First-principles data

orthorhombic Al2GaBNP3 in Amm2, no. 38 | GGA-PBE (remark: doubtful: it includes the strain energy of another functional's geometry) | alloy formation enthalpy from the Amm2 parent compounds Ga3BNP3 and Al3BNP3 18.23 meV atom⁻¹